With PBEsol, we obtain for Al₃PAs₂ (P3m1, no. 156) (-1% biaxial strain in the (10-10) plane) a lattice constant c of 9.628 angstrom, a density ρ of 3.318 g cm⁻³, a ⟨dNN⟩ of 2.402 angstrom, a shortest bond length from Al to its first coordination sphere of 2.360 angstrom, a longest Al bond length in the first coordination shell of 2.444 angstrom and an out-of-plane strain ε⊥ for the (101̄0) orientation of 0.710 %.

Calculations on CaCuO₂ (P4/mmm, no. 123) (+1% biaxial strain in the (100) plane) with PBEsol yield a lattice constant c of 3.180 angstrom, a density ρ of 4.841 g cm⁻³, a ⟨dNN⟩ of 2.050 angstrom, a shortest bond length from O to its first coordination sphere of 1.897 angstrom, a longest O bond length in the first coordination shell of 1.928 angstrom and an out-of-plane strain ε⊥ for the (100) orientation of -0.588 %. Experimentally, unstrained CaCuO2 (tetragonal, P4/mmm) has a = 3.85, c = 3.16 Å.

Calculations on InAlP2 (P-4m2) (+0.8% biaxial strain in the (100) plane) with PBEsol yield a lattice constant c of 5.711 angstrom, a density ρ of 3.679 g cm⁻³, a ⟨dNN⟩ of 2.427 angstrom, a shortest bond length from P to its first coordination sphere of 2.388 angstrom, a longest P bond length in the first coordination shell of 2.540 angstrom and an out-of-plane strain ε⊥ for the (100) orientation of -0.537 %.

With PBEsol, we obtain for K3Sb (P63/mmc) (remark: doubtful) a lattice constant c of 10.68 angstrom. Experiment gives it a = 6.04, c = 10.71 Å (DO18).

Calculations on GeSiC₂ (R3m, no. 160) (-3.6% biaxial strain in the (11-20) plane) with PBEsol yield a lattice constant c of 15.57 angstrom, a density ρ of 4.767 g cm⁻³, a ⟨dNN⟩ of 1.724 angstrom, a shortest bond length from C to its first coordination sphere of 1.552 angstrom, a longest C bond length in the first coordination shell of 1.552 angstrom and an out-of-plane strain ε⊥ for the (112̄0) orientation of 1.265 %.

Calculations on B₂NAs (P4̄m2, no. 115) (-1% biaxial strain in the (100) plane) with r2SCAN yield a lattice constant c of 4.237 angstrom, a density ρ of 4.877 g cm⁻³, a ⟨dNN⟩ of 1.770 angstrom, a shortest bond length from N to its first coordination sphere of 1.700 angstrom, a longest N bond length in the first coordination shell of 1.718 angstrom and an out-of-plane strain ε⊥ for the (100) orientation of 0.340 %.

Calculations on AlB3N4 (P-4m2) (-2.25% biaxial strain in the (100) plane) with PBEsol yield a lattice constant c of 7.601 angstrom, a density ρ of 3.605 g cm⁻³, a ⟨dNN⟩ of 1.595 angstrom, a shortest bond length from Al to its first coordination sphere of 1.791 angstrom, a longest Al bond length in the first coordination shell of 1.804 angstrom and an out-of-plane strain ε⊥ for the (100) orientation of 0.731 %.

Calculations on Sr₂NH (R3̄m, no. 166) (+2.4% uniaxial strain along [11-20]) with PBEsol yield a lattice constant c of 18.62 angstrom, a density ρ of 4.067 g cm⁻³, a ⟨dNN⟩ of 2.609 angstrom, a shortest bond length from N to its first coordination sphere of 2.551 angstrom, a longest N bond length in the first coordination shell of 2.588 angstrom and a mean strain normal to the load axis of -0.532 %.